First-principles data

formula, symmetry, system, functional, remark, result
monoclinic TaWGe2Si2, Cm, -, DFT-PBE, -, formation energy -0.2 eV per atom
Ga5AlP6, P3m1, "+1% biaxial strain in the (0001) plane, other dimensions held", DFT-PBE, -, mean distance to the nearest neighbour 2.400 Å; shortest distance from Ga to its first shell of neighbours 2.400 Å; longest distance from Ga to its first shell of neighbours 2.403 Å
tetragonal SrHfO3, I4/mcm, -, DFT-PBE, -, lowest optical phonon at the zone centre (negative if imaginary) -76.46 cm⁻¹; mean electronic relative permittivity 4.369; long-wavelength refractive index (mean over directions) 2.090; birefringence (extraordinary less ordinary index) 0.030
orthorhombic RbIn3C5, Amm2, -, DFT-PBEsol, -, density 3.444 g/cm³; mean distance to the nearest neighbour 1.873 Å; lattice constant a 5.965 Å; lattice constant b 5.066 Å; lattice constant c 15.63 Å; mean distance from the In site to its 3 nearest neighbours 2.472 Å
orthorhombic Cs2SnAs2, Ibam, -, DFT-r2SCAN, -, hole mass (harmonic mean over directions) 0.994 m_e
orthorhombic ScNbH2, Pmmm, -, DFT-PBE, -, volume 12 Å³ per atom
cubic CdIn2, Fm-3m, using the AuIn2 cell parameters, DFT-PBE, -, mean distance to the nearest neighbour 2.901 Å; mean distance from the Cd site to its 8 nearest neighbours 2.901 Å
trigonal TiSTe, P3m1, -, PBE+D3(BJ), -, density of states within about 0.4 eV of the Fermi level 0.719 states/eV per atom
orthorhombic GeSiC, Imm2, (001) plane strained biaxially by -1%, DFT-PBEsol, -, lattice constant a 3.335 Å; lattice constant b 3.385 Å; lattice constant c 14.87 Å; density 4.460 g/cm³; mean distance to the nearest neighbour 2.032 Å; shortest distance from C to its first shell of neighbours 1.954 Å
BiSbTe3, -, "sheet, +0.5% biaxial strain in its plane", DFT-PBE, -, electron affinity 4.4 eV
tetragonal Al3P2As, I-4m2, -, GFN1-xTB (tight binding), -, elastic constant C44 45.46 GPa; Poisson's ratio (Hill average) 0.284; Vickers hardness (empirical estimate) 5.256 GPa; longitudinal speed of sound in a polycrystal 6.414 km/s; transverse speed of sound in a polycrystal 3.521 km/s; elastic Debye temperature 420.4 K
rock-salt SnP, Fm-3m, -, DFT-r2SCAN, doubtful, mean Fermi velocity 14.18 10⁵ m/s